First-principles data

## Ta3Cu2Al3 (space group P3m1), (11-20) surface, 8.7 Å film
r²SCAN results
average nearest-neighbor distance: 2.548 Å
vertical distance between the film's topmost and bottommost nuclei: 6.890 Å
shortest nearest-neighbor distance: 2.455 Å

## Zr₂TiNbN₄(110) surface (space group P4mm, No. 99), film thickness 11.1 Å
r²SCAN results
mean density of states in a window of roughly ±0.2 eV centred on E_F: 0.359 states/eV per atom

## MgPd2Sb (space group Fm-3m), (110) surface, 9.1 Å film
MGGAC results
remark: doubtful
mean density of states in a window of roughly ±0.2 eV centred on E_F: 0.309 states/eV per atom

## In2TeS, P substituting for S in a sheet, 1 in 9
HSE06 results
remark: doubtful
E_vac − E_CBM: 5.29 eV